Computed values

| Formula | Space group | System | Functional | Remark | Result |
|---|---|---|---|---|---|
| orthorhombic PtNi$_2$ | No. 71 | - | GGA-PBEsol | - | a 2.632 Å; unit cell dimension b 3.562 Å; lattice constant c 7.739 Å; crystal density 14.30 g cm⁻³; mean nearest-neighbor separation 2.538 Å; minimum first-shell coordination distance d$_{min}$ of Pt 2.549 Å |
| TiSnS$_2$Se$_2$ | - | isolated sheet, on the lattice of HfSnS2Se2 | GGA-PBE | - | work function Φ 6.10 eV |
| orthorhombic Se (elemental selenium) | No. 51 | +3% biaxial strain in the (001) plane, other dimensions held | r2SCAN+D4 | - | density of electronic states g(E) within roughly 0.2 eV on either side of the Fermi level 0.500 states/eV per atom; average Fermi velocity 9.516 10⁵ m/s |
| WNb2CN2 | P-6m2 | - | MACE-MPA-0 (machine-learned potential) | - | cell volume per atom 10.7 Å³ per atom |
| hexagonal CoAl (cobalt monoaluminide) | No. 194 | - | WC | doubtful | average Fermi velocity 3.044 10⁵ m/s |
| hexagonal TiMoTe$_4$ | No. 187 | +1.5% biaxial strain in the (0001) plane | DFT-LDA | - | density of electronic states g(E) within roughly 0.2 eV on either side of the Fermi level 0.337 states/eV per atom |
| orthorhombic Ga$_3$AlN$_2$As$_2$ | No. 35 | +2% biaxial strain in the (001) plane, other dimensions held | GGA-PBEsol | - | density of electronic states g(E) within roughly 0.2 eV on either side of the Fermi level 0.120 states/eV per atom; E$_{strained}$ − E$_{unstrained}$ 8.944 meV/atom; mean in-plane normal stress in the tension-positive convention 4.351 GPa |
| hexagonal Pt$_4$InGa | No. 187 | - | MACE-MPA-0 (machine-learned potential) | - | c$_{44}$ 13.10 GPa |